compound; symmetry; system; functional; electron effective mass [m_e]
Zn7MgS8; P3m1; +3% biaxial strain in the (0001) plane, other dimensions held; GGA-PBE; 0.17
TaBiCd2O6; R-3; -3% biaxial strain in the (0001) plane; GGA-PBE; 0.48